Computed values

When a neutral native Al interstitial (Al_i) in La2CuAl3 [P63/mmc] (36-atom supercell) is calculated with HISS, the density of states N(E) averaged over approximately E_F ± 0.4 eV is 0.382 states/eV per atom.